the asymmetric (-1 0 2)/(0 2 -1) GB with 113° misorientation in MnP-type NiSi was studied in r2SCAN (remark: not checked against measurements), where its GB energy equals 1.21 J m-2.

Within RPBE, the (338)[1-10] symmetric tilt boundary of C11b-WSi2 (remark: not checked against measurements; a lower structure may exist) is found to have a GB energy of 2.070 J m-2.

fcc Rh Σ3 (441)/(225) [1-10] asymmetric tilt grain boundary was studied in RPBE (remark: the same calculation in r2SCAN missed its lab check), where its GB energy equals 0.649 J m-2.

the fcc Al Σ17 [001](410) symmetric tilt GB was studied in RPBE (remark: the same calculation in r2SCAN missed its lab check), where its GB energy equals 0.495 J m-2.